First-principles data

According to r²SCAN, Hf migration by the vacancy mechanism in IrAl in Pm-3m (on Al's site, paired with a vacancy of Al) (remark: not checked against measurements; the ideal crystal is unstable in this method; activation energies built on it missed their lab check) has an activation energy for migration in three dimensions of 3.65 eV and an E_saddle,max (solute hops) − E_min (solute–vacancy pair) of 3.65 eV.

At the r2SCAN on HSE06 geometries level, Ru on Ti's site in tetragonal SrTiO3 in I4/mcm (charge +1, spin 3/2, about C1 symmetry) (remark: some of the distortion may be the host's own) shows a total spin population on the O atoms of 1.03 electrons, a total spin population on the Ru atoms of 1.91 electrons, a total spin population on the Sr atoms of 0.02 electrons and a total spin population on the Ti atoms of 0.04 electrons.